DFT results

r²SCAN+rVV10//rev-vdW-DF2 predicts that the reaction CO* → C* + O* on Ni/Si-terminated NiSi(111) precovered with 13.0 Si per nm² (1.16 nm² surface supercell) (remark: the same calculation in rev-vdW-DF2 missed its lab check on clean surfaces' barriers; the surface itself rearranges; the clean surface was searched harder than the layer) has a ΔE<sub>a</sub>,app (covered − clean), with gas-phase reference states of 0.57 eV. r²SCAN on r²SCAN+rVV10 geometries gives the reaction Si-CH3 + H2O → Si-OH + CH4 of one molecule with one Si-CH3 bond in hydrogenated amorphous silicon carbonitride (SiCN:H) with 39% H (modelled as Si36N22C28H54) (lowest found in a search over such bonds) (remark: the same calculation in r2SCAN+rVV10 missed its lab check on reaction energies; the glass is a bond-switching model) an E(reacted glass) + E(gas-phase by-product) − E(pristine glass) − E(gas-phase reactant) of -1.85 eV. r2SCAN gives fcc copper(111) electrodes sandwiching roughly 10 Å of melt-quenched W<sub>2</sub>C (lowest-energy structure out of 3 small models, stacking bottom to top, close-packed rows parallel, leads twin-related to each other) (remark: a learned potential made the glass) a mean Bader partial charge of W in the interlayer of 0.77 e and a mean Bader partial charge of C in the interlayer of -1.54 e. HSE06 ΔSCF on r²SCAN+rVV10 geometries gives a C atom (bonded to 3 H and N) of intact adsorbed HNEtMe on amorphous Al<sub>2</sub>O<sub>3</sub> with 7.2 OH groups/nm² (coverage 0.90 × 10¹⁴ cm⁻²) (remark: one small patch, and a learned potential made the glass; the surface is metastable, as it has a lower form) a C 1s BE (vs. E<sub>vac</sub> of the adsorbate-free surface, one-point calibration to experiment) of 291.41 eV. r²SCAN+rVV10 predicts that the reaction O-H* + Hf(NMe2)4 → O-Hf(NMe2)3* + HNMe2 (Hf(NMe2)4 = tetrakis(dimethylamido)hafnium) on hydroxylated monoclinic ZrO2(-111), with 4.5 bridging OH per nm² (1.33 nm² cell) has a newly formed Hf-O bond length in the product of 2.18 angstrom. PBE0-D3(BJ) predicts that gaseous OsCp2 has a total dipole moment of 0.00 D, an energy of the highest occupied molecular orbital of -5.81 eV, a calculated HOMO/LUMO gap, ΔE<sub>H</sub>-L of 5.66 eV, a zero-point vibrational correction of 445.9 kJ/mol, a standard molar entropy at 298 K of 366 J/(mol K) and a strongest IR band position (harmonic) of 845 cm^-1. a mean-field microkinetic model on rev-vdW-DF2 (worse than guessing on published processes) predicts that thermal ALD of Al3Ti on Al-terminated Al3Ti(110) from Ti(CH3)2Cp2, then AlI3, then H2 (doses: 10 Pa for 2 s then 100 Pa for 10 s then 100 Pa for 10 s, with 5 s purges) (remark: this model missed its lab check; the model has no sink for the precursor's carbon, so any that stays limits growth; etching, with solid TiC favoured; that may be false, as this functional puts deposition too far uphill; the amount may depend on the film's assumed reach) has a net growth per cycle (GPC) of Al at 400 °C of -11 atoms/nm² and a net growth per cycle (GPC) of Ti at 400 °C of -3.8 atoms/nm². CCSD(T)//ωB97X-D3(BJ) predicts that F-atom loss on electron ionization of gaseous SiF<sub>2</sub>(NH<sub>2</sub>) (products: SiF(NH<sub>2</sub>)⁺ + F + 2 e⁻) (remark: not checked against measurements) has a 0 K thermochemical threshold energy of 13.87 eV. HSE06 + Boltzmann transport with a constant mean free path predicts that body-centered cubic Li (crystal structure from r2SCAN) (remark: the same calculation in r2SCAN missed its lab check) has a low-field Hall coefficient R<sub>0</sub> at T = 295 K of -1.31 ×10⁻¹⁰ m³/C. r²SCAN-D4/SMD//B3LYP-D4 predicts that the aqueous cleavage of the Sn-O bond of Sn(OH)3-OSn(OH)3 (a cluster model of SnO2) by HF2⁻ (1 further explicit water, etchant at 1 mol/L, a path on which the metal first binds the new group) (remark: this method missed its lab check; the metal has fewer neighbors than in many solids, so may react far more easily than its film; the metal may hold too few waters; with so few waters the separated reactants lie too high, so the etchant seems too reactive; ωB97M-V's barriers on metals are below measured ones; forms with a further bridge, which can be much lower, were left out) has a ΔG‡(25 °C, largest rise from reactants or any earlier minimum) of 46.1 kJ/mol and a log₁₀(k<sub>TST</sub>/s⁻¹) per bond (25 °C, [etchant] = 1 M) of 4.7. HSE06 gives an adatom of Au on the Se face on free-standing monolayer WSSe (Janus 2H) a stable defect charge q (E<sub>F</sub> = midgap) of 0.00 e, a maximum stable charge state of 1 e and a most negative stable charge state of -1 e. HSE06 on r²SCAN geometries predicts that an In atom (bonded to 5 O at 2.11 to 2.29 Å) in amorphous oxide with a metal composition of In:Ga:Zn = 5:1:3 (defect-free, melt-quenched sample 4) (remark: such values missed their lab check, which had only other elements; a learned potential made the glass) has a ¹¹⁵In quadrupolar coupling constant C_Q of -181 MHz. scalar-relativistic ωB97M-V predicts that an isolated pair of neutral Al and W atoms (lowest electronic state found, relative to the separate atoms) (remark: not checked against measurements; lacks spin-orbit coupling, which matters here) has an interaction energy at a separation of 0.9 Å of 178.1 eV, an interaction energy at a separation of 1 Å of 115.0 eV, an interaction energy at a separation of 1.1 Å of 73.98 eV, an interaction energy at a separation of 1.2 Å of 47.54 eV, an interaction energy at a separation of 1.3 Å of 30.83 eV and an interaction energy at a separation of 1.4 Å of 20.21 eV. HSE06 on r²SCAN geometries gives a Ga atom (bonded to 4 O; 2.17 Å from the defect) at an O vacancy holding one H (charge +1; as H on metal; the missing O was bonded to 1 In and 2 Ga; nearest metals Ga at 1.8 Å, Ga at 2.2 Å, In at 2.3 Å, In at 3.2 Å and Ga at 3.2 Å) in non-crystalline In-Ga oxide of metal composition In:Ga = 3:1 (remark: such values missed their lab check; a learned potential made the glass) a NQCC C_Q for Ga-71 of 41.8 MHz. LAK ΔSCF on r²SCAN geometries gives an O atom (bonded to 3 Hf at 2.02 to 2.09 Å; 2.5 Å from the defect's centre; 4.3 Å into the monoclinic HfO2(010) from the electrode's outer plane) at interstitial O (2.1 Å into the monoclinic HfO2(010) from the electrode's outer plane) in a stack of (010)-oriented monoclinic HfO<sub>2</sub> between two (001)-oriented TiN electrodes (remark: atoms' shifts narrowly missed their lab check; one small model of the interface; the stack has a lower, rebuilt form; includes a wider rearrangement of the stack; atoms move off their sites; the shift's zero is unsure by a few tenths of an eV) a ΔE<sub>B</sub>(O 1s) with respect to the mean E<sub>B</sub> 3 to 5.5 Å from the metal in monoclinic HfO<sub>2</sub>(010) without the defect of -0.42 eV. a collision-limit estimate on CCSD(T)//PBE0-D3(BJ) predicts that the gas-phase reaction GeMe3(acac) → GeMe3 + acac (acac: acetylacetonato) (remark: not checked against measurements) has an upper limit of log10 k∞ (k∞ in s⁻¹) at 200 °C of -16.2, an upper limit of log10 k∞ (k∞ in s⁻¹) at 300 °C of -9.9 and an upper limit of log10 k∞ (k∞ in s⁻¹) at 400 °C of -5.4. RPBE-D3//r²SCAN+rVV10 predicts that EtCOOH adsorbed on 4H-SiC(0001), with one OH on each top Si atom (associative (non-dissociative) adsorption at 1.02 nm⁻²) (remark: not checked against measurements; an idealized termination) has an adsorption energy (negative if bound) of -0.52 eV. r²SCAN on HSE06 geometries gives N on O's site next to interstitial Zn in wurtzite ZnO (space group P63mc) (charge +2, spin 1/2, about C1 symmetry, nucleus: O with 4 Zn at 1.94 to 1.99 Å, 3.18 Å from the atom with the most spin) a ¹⁷O quadrupolar coupling constant C<sub>Q</sub> of -0.77 MHz and a net unpaired spin inside the atomic Voronoi polyhedron of 0.054 electrons. rev-vdW-DF2//r²SCAN+rVV10 predicts that the reaction [CH3S]* + MoCl5 → Cl* + [CH3S]MoCl4* at a full inhibitor layer of methanethiol (bound by MeSH → CH3S* + ½ H2; 8.1 per nm²) on pristine W(110) (1.48 nm² surface unit cell) (remark: not checked against measurements; a lower path may exist; from a constrained structure, not a true saddle; the adsorbed precursor is ionized, so this holds only at about one per cell) has an activation energy E<sub>a</sub> referenced to the adsorbed state of 2.72 eV. PBEsol ΔSCF on r²SCAN+rVV10 geometries predicts that an N atom (in C10H29N4Ta; bonded to C and Ta) of reacted Ta(NtBu)(NMe2)3 (turned into C10H29N4Ta (with H2 from the slab, on O)) on silanol-terminated SiO<sub>2</sub> (α-cristobalite, (101) face) with 4.9 single ≡Si–OH sites per nm² (coverage 0.61 × 10¹⁴ cm⁻²) (remark: its lab check passed, but had no case like this; other products may be lower) has a N 1s BE (vs. E<sub>vac</sub> of the adsorbate-free surface, one-point calibration to experiment) of 403.00 eV. rev-vdW-DF2 predicts that the band of the O-H stretch of OH bonded to Ge (2 modes per cell) at the reacting site before the step O-H* + Hf(NMe2)4 → O-Hf(NMe2)3* + HNMe2 on Ge(100)-2×1 saturated with one OH and one H per dimer (OH groups aligned on one side of the row) (1.3 nm² supercell) (remark: not checked against measurements) has an absolute IR intensity A per cell (E-field perpendicular to the surface) of 31 km/mol. r²SCAN + SOC + Boltzmann transport with a constant relaxation time gives fcc Cs (crystal structure from r2SCAN) (remark: the same calculation in r2SCAN missed its lab check on Hall coefficients for a constant mean free path) a low-field Hall coefficient R<sub>0</sub> at T = 295 K of -7.45 ×10⁻¹⁰ m³/C. PBE0-D3(BJ) on r²SCAN+rVV10 geometries predicts that the reaction Nb-O + H2O → Nb-OH + H-O of one molecule with one Nb-O bond in Nb<sub>2</sub>O<sub>5</sub> in non-crystalline form (attack on Nb bonded to 6 O, cleaving one typical 2 Å bond to O that bridges 2 Nb at 163°) (remark: not checked against measurements; a learned potential made the glass; other bonds change too; the search is unsure in glasses with a metal) has a reactant complex energy with respect to the isolated molecule and the empty glass of -0.67 eV. r²SCAN ΔSCF on r²SCAN+rVV10 geometries predicts that a C atom (bonded to H and 2 N) of intact adsorbed imidazole on Mo(110)-(2×1) with 0.5 ML of O in threefold hollow sites (coverage 0.89 × 10¹⁴ cm⁻²) (remark: its lab check passed, but had no case like this; at best metastable, as a reacted form is lower) has a C 1s BE (vs. E<sub>F</sub>, one-point calibration to experiment) of 286.28 eV. r²SCAN+rVV10 predicts that Cd_Ga in free-standing monolayer GaSe (remark: not checked against measurements) has a formation energy when neutral (from hcp Cd and solid Ga) of 1.25 eV. RPBE//PBE0-D3(BJ) gives the gas-phase reaction CH2CO → CH2 + CO (remark: not checked against measurements) a ΔH_298K of reaction of 344.7 kJ/mol. HSE06-D3(BJ)//r²SCAN+rVV10 predicts that the reaction H* + H* → H2(g) (recombinative desorption) at the two atoms of one dimer (Si-H and Si-H) on H-terminated Si(001)-(2×1) under +1.5% in-plane strain (surface cell area 2.44 nm²) (remark: r2SCAN+rVV10 missed its lab check on barriers) has a barrier height of 2.64 eV and an activation energy of the reverse reaction starting from the adsorbed products of 0.53 eV. transition-state theory on optB88-vdW//r²SCAN+rVV10 gives the reaction [C2H5O]* + HfCl4 → Cl* + [C2H5O]HfCl3 at a full inhibitor layer of ethanol (bound by EtOH + OH* → C2H5O* + H2O; 5.9 per nm²), less one molecule per cell, on amorphous HfO<sub>2</sub> with 6.7 OH/nm² (10 Pa gas pressure, 1.19 nm² cell) (remark: not checked against measurements; from a constrained structure, not a true saddle; in the adsorbed product the ligand only bridges to the surface; one patch of a glass that a learned potential made; the top may be a constrained point on the way into the layer; with estimated vibrations) a log10(k<sub>rev</sub>/s⁻¹) at 250 °C of 3.6. ωB97X-D3(BJ) predicts that gaseous SiEt (name: ethylsilicon) has a zero-point vibrational energy (ZPVE) of 1.734 eV, a lowest harmonic frequency of 162 cm^-1 and a maximum harmonic wavenumber ν̃_max of 3131 cm^-1. B3LYP-D4/C-PCM with no outer waters gives [Au(HSO<sub>4</sub>)(OH)(H<sub>2</sub>O)<sub>2</sub>]+ in aqueous media (square planar, singlet, ligand bound by 1 sulfuryl O, protonated at sulfuryl O; ligand, in any protonation state: sulfate) a bond length from Au to the ligand's sulfuryl O of 1.993 Å, an Au–OH bond length of 1.960 angstrom, a length of the shortest Au–OH₂ bond of 2.039 angstrom and a greatest gold–oxygen bond length to an aqua ligand of 2.064 angstrom. PBE0-D3(BJ)//ωB97X-D3(BJ) predicts that the gas-phase dissociative ionization e⁻ + Ge(SiMe3)Cl3 → Ge(SiMe3)Cl2 + Cl⁺ + 2 e⁻ (remark: not checked against measurements) has a 0 K thermochemical threshold energy of 16.84 eV. PBEsol + defect scattering theory gives Re vacancy in Al6Re (space group Cmcm) (remark: not checked against measurements; only the initial slope, as a whole at.% may add far less) an orientationally averaged specific residual resistivity (dilute limit) of 88.9 μΩ cm per at.%.